Simulation summary

According to DFT (r2SCAN), the (11-20) surface of BaPt (space group P6_3/mmc) (thickness t = 10.0 Å) has a surface energy per unit area of 0.7 J/m².
According to BEEF-vdW, Lu2ScHfN4 (space group Cmmm) has a calculated E_g of 0.0 eV.
At the hybrid DFT (HSE06) level, the (100) surface of strontium orthogermanate (Sr2GeO4) (space group P2_1/m) (thickness t = 10.8 Å) shows a calculated direct band gap of 4.637 eV.
At the hybrid DFT (HSE06) level, the (010) surface of sodium cyanamide (Na2CN2) (space group C2/m) (thickness t = 9.9 Å) shows a surface energy per unit area of 0.3 J/m².
At the BEEF-vdW level, 1T-tantalum(IV) selenide shows a calculated E_g of 0.0 eV. In experiments on TaSe2 (2H, P63/mmc), the band gap is 0 eV (a metal, no gap).
According to rev-vdW-DF2, a sheet of TaSeTe (space group P3m1) (1 layer) (remark: doubtful) has an E_vac − E_F of 4.7 eV.
At the DFT (PBEsol) level, Pb4CdSTe4 (space group R-3m) shows a frequency of the lowest Γ-point optical mode (negative values denote imaginary frequencies) of 32.01 cm^-1.
According to PBEsol+DMFT, Fe5Co3B8 (space group Pm) has a long-time d-shell moment in the paramagnet (maximum over sites) of 0.802 μ_B and a maximum equal-time d-shell moment of 1.836 μ_B.
According to hybrid DFT (HSE06), the (001) surface of monazite-type strontium selenate (thickness t = 3.5 Å) has a calculated direct band gap of 5.967 eV.
At the PBEsol+DMFT level, the Hf_Ta defect in Ti2TaSi6 (space group C222) (substitution level 1/4) shows a long-time d-shell moment in the paramagnet (maximum over sites) of 0.087 μ_B and a maximum equal-time d-shell moment of 1.631 μ_B.
At the DFT-LDA level, the v_Zn⁰ defect (site 3 of 4) in Hg2Zn4SeTe5 (space group Cm) (36 atoms per supercell) shows a calculated largest energy gap near the Fermi level of 0.468 eV and a calculated gap between the highest occupied and lowest unoccupied levels of 0.000 eV.
According to r2SCAN+SOC, the (100) surface of IrIn (space group C2/m) (thickness t = 12.0 Å) (remark: doubtful: it includes the strain energy of another functional's geometry) has a surface energy per unit area of 1.6 J/m².
At the hybrid DFT (HSE06) level, the (010) surface of In2MnNiO6 (space group P21/c) (10.6 Å film) shows a maximum local spin moment of 2.827 μ_B.
At the DFT (r2SCAN) level, the Si_Ga defect in InGaS3 (space group P6_1) (substitution level 1/6) shows an energy of substitution of 1.4 eV.
At the DFT (r2SCAN) level, La2ZnO2 (space group I4/mmm) shows a lattice parameter a of 4.149 Å and a lattice constant c of 12.74 Å.
At the HISS level, Y2ScRh3 (space group Cmmm) (remark: doubtful) shows a mean density of states in a window of roughly ±0.2 eV centred on E_F of 0.281 states/eV per atom.
According to DFT (r2SCAN), a (010) film of TiW2NbO8 (about 10 Å thick (on the ordered crystal's own axes)) has an E_vac − E_F of 5.1 eV.
At the DFT (r2SCAN) level, the (10-10) surface of Mg2Ga (space group P-62m) (thickness t = 4.7 Å) shows an average nearest-neighbor distance of 2.836 Å, a film thickness (nucleus to nucleus) of 3.400 Å and a separation of the closest pair of atoms of 2.751 Å.
According to optB88-vdW, PtCu4Ga (space group P-3m1) (remark: doubtful: it includes the strain energy of another functional's geometry) has a ΔH_f of -0.1 eV per atom.
According to rev-vdW-DF2, a neutral As-on-P antisite in Y4AsP2 (space group P21/m) (28-atom cell) has a mean density of states in a window of roughly ±0.4 eV centred on E_F of 0.593 states/eV per atom.
At the DFT (PBEsol) level, VMo3Ru12 (space group Imm2) shows a mean Mo–neighbor distance (12 nearest neighbors) of 2.686 Å.
At the DFT (PBEsol) level, the Hg_Cu defect (site 1 of 2) in copper(I) tetrathiophosphate (Cu3PS4) (space group Pmn2_1) (substitution level 1/12) shows an energy of substitution of 1.7 eV.
At the MS-B86bl level, Pd3AgCu2 (space group P4/mmm) shows a mean density of states in a window of roughly ±0.4 eV centred on E_F of 1.075 states/eV per atom.
According to r2SCAN+rVV10, the Zn_Co defect (6-fold site) in Ta6Co7 (space group R-3m) (substitution level 1/28) has a mean density of states in a window of roughly ±0.4 eV centred on E_F of 1.043 states/eV per atom.